{"formula": "RhCu3Al4", "sg": "P4/mmm", "xc": "DFT (r2SCAN)", "interband ε2 (0.5 eV)": 44, "interband ε2 (0.75 eV)": 38, "interband ε2 (1 eV)": 50, "interband ε2 (1.25 eV)": 44, "interband ε2 (1.5 eV)": 40, "interband ε2 (2 eV)": 24}
{"formula": "TaNb2O6", "sg": "P42/mnm", "xc": "DFT (r2SCAN)", "width of hyperbolic range [eV]": 0.34, "mean interband ε2 from 800 to 2500 nm": 7.1}
{"formula": "MnPaO5", "sg": "C2/c", "xc": "DFT (r2SCAN)", "sizes of spin moments (with spin-orbit coupling, Mn) [μB]": 2.28, "net spin moment (with spin-orbit coupling) [μB per formula unit]": 2.07}
{"formula": "TiPdSb", "sg": "Pnma", "xc": "DFT (r2SCAN)", "plasma frequency [eV]": 1.29, "rms Fermi velocity [×10⁵ m/s]": 1.79, "resistivity times mean free path [×10⁻¹⁶ Ω m²]": 56.8, "lowest plasma frequency [eV]": 1.02, "highest plasma frequency [eV]": 1.52, "resistivity times mean free path along best axis [×10⁻¹⁶ Ω m²]": 43.0}